Computed values

Task: estimate the PBEsol on HSE06 geometries result for a S atom occupying a C lattice site paired with a vanadium atom occupying a Si lattice site in 4H-SiC (4H phase, net charge 0, total spin 3/2, k sites of the carbon and silicon sublattices, approximate point group Cs).
Answer: net spin magnetization summed over all C sites 0.41 electrons, net spin magnetization summed over all S sites 0.09 electrons, net spin magnetization summed over all Si sites 0.61 electrons and net spin magnetization summed over all V sites 1.88 electrons